Simulation summary

## CCHCHCHO adsorbed on the W(110) surface
rev-vdW-DF2 results
remark: this method missed its lab check
formation energy referenced to gas-phase CH4, H2O and H2: 2.24 eV